{"formula": "Ru-Pt-Al compound RuPtAl2", "sg": "Fmm2, orthorhombic", "xc": "r²SCAN+rVV10", "remark": "doubtful: it includes the strain energy of another functional's geometry", "ΔE_f [eV atom⁻¹]": -0.98}